- TiSi [Pnma], Cr impurity, chemical potentials bounded by the elemental phases or spontaneous vacancy formation, competing compounds not considered: PBEsol on r2SCAN geometries (remark: the same calculation in r2SCAN missed its lab check) equilibrium E_a for Ti-vacancy-assisted diffusion from the ground-state site, Ti-rich 7.34 eV, activation energy for Ti-vacancy-mediated diffusion at equilibrium under Si-rich conditions, referenced to the most stable site 4.67 eV